Crystal	Space group	Case	Method	Remark	ΔE relative to the Cm ordered structure (42% unlike pairs) [meV atom⁻¹]
triclinic Ga$_{5}$NPAs$_{3}$	P1	P1 ordered phase, 40% dissimilar pairs	HSE	-	2.678
triclinic HgIn$_{2}$PbI$_{3}$Cl	P1	Cm ordered phase, 37% dissimilar pairs	HSE	doubtful: it includes the strain energy of another functional's geometry	0.841